Simulation summary

1. GeRu2SiTa2 (Pm): MACE-MPA-0 (machine-learned potential) bulk modulus 176 GPa
2. AgFe4MnSe8 (F-43m): DFT-r2SCAN (remark: not the ground state) magnetization M 1.1 μB per atom
3. Tl3CdBi (P21/m): AM05 (remark: doubtful: it includes the strain energy of another functional's geometry) formation enthalpy 0.0 eV atom⁻¹
4. NZr (P6_3/mmc): DFT-PBEsol (remark: doubtful: the k-mesh, or the interpolation on it, may be too coarse) D(E) averaged from about 0.2 eV below to about 0.2 eV above EF 0.268 states/eV per atom, ⟨vF⟩ 4.962 10⁵ m/s
5. Nb3Co2Rh (Cm), at 12 GPa: optPBE-vdW theoretical band gap 0.0 eV
6. BaCa2Cd (Cmcm): DFT-HSE06 lowest Γ-point phonon frequency excluding acoustic modes (imaginary reported as negative) 47.52 1/cm
7. Mg2Pt10As3P (C2), on the lattice of Mg2Ni10As3P: DFT-HSE06 D(E) averaged from about 0.4 eV below to about 0.4 eV above EF 0.267 states/eV per atom
8. PtS6SnV (P3m1): HSE12s largest atomic spin magnetic moment 1.223 Bohr magnetons
9. F4Tl2Zn (I4/mmm), +1% (001) biaxial strain: DFT-HSE06 a-axis lattice constant 4.191 angstrom, c lattice constant 14.08 angstrom, mass per unit volume 7.388 g/cm³, ⟨dNN⟩ 2.294 angstrom, d_min(Tl–first shell) 2.938 angstrom, maximum distance from Tl to its first-shell neighbors 2.984 angstrom; vs experiment: unstrained F4Tl2Zn (K2NiF4 type, I4/mmm): a = 4.105, c = 14.1 Å
10. HfNb4Ta3 (I4/mmm): PET-OMat-S (machine-learned potential) shear sound speed (polycrystalline) 1.306 km/s, elastic-constant Debye temperature TD 166.7 K
11. CoCuP2Sr2 (P-6m2): MS0 mean atomic volume 20 A^3/atom
12. CaMgRb2Sb2 (P-4m2): LDA (VWN) conduction-band effective mass 0.14 m_0
13. MoN2Zr (P-6): PET-OMat-S (machine-learned potential) lowest Γ-point phonon frequency excluding acoustic modes (imaginary reported as negative) 182.5 1/cm
14. stannite-type CdCu2SiTe4, +2.4% (110) biaxial strain: mBJ conduction-band effective mass 0.26 m_0
15. Al3CoIrNiZr3 (P-6): DFT-r2SCAN D(E) averaged from about 0.2 eV below to about 0.2 eV above EF 0.479 states/eV per atom
16. As2Li3Y (P-3m1): DFT-r2SCAN mean atomic volume 17 A^3/atom